Computed values

Crystal & Space group & Method & Volume per atom [Å3/atom] \\
\hline
Pt2CuAg & P4/mmm & DFT-PBEsol & 14.6 \\